{"formula": "Ru2Al3", "sg": "I4/mmm", "xc": "optB88-vdW", "DOS within ~0.4 eV of EF [states/eV per atom]": 0.336}
{"formula": "NbWSiC3", "sg": "No. 8", "xc": "PBEsol", "DOS within ~0.4 eV of EF [states/eV per atom]": 0.412}
{"formula": "Ta3W2Mo", "sg": "No. 156", "case": "Nb_Mo defect, 1 of 6 replaced", "xc": "PBEsol", "DOS within ~0.4 eV of EF [states/eV per atom]": 0.753}
{"formula": "MnAu5Ni6", "sg": "No. 25", "xc": "BEEF-vdW", "DOS within ~0.4 eV of EF [states/eV per atom]": 1.183, "near-EF spin polarization [%]": -28.54, "largest atomic spin magnetic moment [μB]": 3.451}